First-principles data

compound & symmetry & functional & result \\
\hline
Ag2TeSeS2 & Cc & r2SCAN+rVV10 & K/μ 2.34; speed of longitudinal sound waves 2.68 km/s; v$_{t}$ 1.40 km/s; average sound velocity 1.56 km/s; Debye temperature T$_{D}$ 163 K; κ$_{ph}$,min 0.37 W/(m·K) \\
AlZn$_{6}$Cu$_{2}$ & C2/m, #12 & DFT (r2SCAN) & volume per atom 14 A^3/atom \\
ordered Rb$_{0.25}$K$_{0.5}$Li$_{0.25}$Pb & Cmcm, #63 & DFT (r2SCAN) & heat of formation -0.4 eV atom⁻¹ \\
ZrIr5P & P4/mmm & DFT (r2SCAN) & heat of formation -0.7 eV atom⁻¹ \\